Simulation summary

Task: estimate the ωB97X-V result for the transition state of the gas-phase reaction MoO2(acac)2 + cyclo[NHSiH2NHSiH2] → MoO2(NHSiH2NHSiH2OC(CH3)(CHC(O)(CH3)))(acac) (singlet path; second reactant: a molecular model of a silazane ring of two Si; surface modeled: silicon nitride; acac: acetylacetonate) (remark: another of the model's groups binds in the highest saddle, which may lie too low).
Answer: Si-O distance (forming bond) 1.92 Å and Si-O Mayer bond order (forming bond) 0.50

Q: What does r2SCAN ΔSCF on r2SCAN+rVV10 geometries give for a B atom (bonded to 4 H and B; 1.8 Å above the adsorbate-free surface's top heavy atom) of intact adsorbed B2H6 on beta-Si3N4 (0001) (clean surface) (adsorbate coverage of 0.67 per nm²) (remark: not checked against measurements; the surface is metastable, as it has a lower form; at best metastable, as a reacted form is lower)?
A: The core-level B 1s binding-energy shift (relative to B bonded to 4 H and B in gaseous B2H6) is 0.09 eV, the initial-state part of the B 1s shift (relative to B bonded to 4 H and B in gaseous B2H6) is 2.06 eV and the final-state (screening) part of the B 1s shift (relative to B bonded to 4 H and B in gaseous B2H6) is -1.97 eV.

Q: What does PBEsol on HSE06 geometries give for interstitial Mn in diamond-cubic Ge in Fd-3m (at the measured lattice, charge +1, spin 2, about C3v symmetry, nucleus: Ge with 4 Ge at 2.43 to 2.51 Å and 1 Mn at 2.59 Å, 2.59 Å from the atom with the most spin, mean of 3 alike)?
A: The net spin on the atom (in its Voronoi cell) is 0.041 electrons.

Q: What does RPBE on r2SCAN geometries give for iron impurity atoms dissolved in trinickel silicide in Pm-3m (rich limits from the elemental reference phases or the onset of spontaneous vacancy formation, neglecting secondary compound phases) (remark: not checked against measurements)?
A: The equilibrium activation energy of diffusion as an interstitial, from its most stable site (Ni-rich) is 3.95 eV and the equilibrium activation energy of diffusion as an interstitial, from its most stable site (Si-rich) is 4.03 eV.

Q: What does rev-vdW-DF2 give for SiH2Cl2 on Si-terminated NbSi2(10-12) with 6.5 Br atoms per nm² preadsorbed (cell cross-section 1.53 nm^2) (remark: this method missed its lab check on clean surfaces; the surface itself rearranges; an adsorbed state may be short-lived)?
A: The adsorption energy (negative if bound) is -0.34 eV.

Task: estimate the rev-vdW-DF2 result for the reaction CH3CH2CH2CH3* → CH3CH2CH2CH2* + H* on Al/Cu-terminated η2-CuAl(001) (axes b < c < a).
Answer: C-H distance in the transition state (breaking bond) 1.58 Å, magnitude of the transition state's imaginary frequency (rigid slab) 1196 cm-1, net Bader charge on the adsorbate in the transition state -0.59 e and zero-point correction to the forward barrier -0.16 eV

Q: What does harmonic transition-state theory on optB88-vdW//rev-vdW-DF2 give for the reaction Ir(MeCp)(cod)* → Ir(cyclo[CCH2CH2CHCHCH2CH2CH])(MeCp)* + H* on Ir(211) precovered with 1.1 (MeCp) per nm² (1.82 nm² cell, cod: 1,5-cyclooctadiene) (remark: the same calculation in rev-vdW-DF2 missed its lab check on clean surfaces' barriers; an adsorbate's ring lies on the surface, and has nearly left its metal; may be too fast, as any rise to the separated fragments isn't counted)?
A: The log10 of the forward rate constant in s⁻¹ (200 °C) is 9.9, the log10 of the forward rate constant in s⁻¹ (300 °C) is 10.4 and the log10 of the forward rate constant in s⁻¹ (400 °C) is 10.8.

Task: estimate the PBE0-D3(BJ)/SMD//B3LYP-D4 with no outer waters result for the aqueous conversion of [Ba(C4H4O6)(OH)(H2O)5]⁻ (distorted dodecahedral, singlet, ligand bound by 2 carboxyl O, protonated at alcohol O ×2) to [Ba(C4H4O6)(OH)(H2O)6]⁻ (tricapped trigonal prismatic, singlet, ligand bound by 2 alcohol OH, protonated at coordinated alcohol O ×2) (balanced by liquid water; ligand, in any protonation state: L-tartrate) (remark: not checked against measurements).
Answer: standard Gibbs energy change at 25 °C 24.5 kJ/mol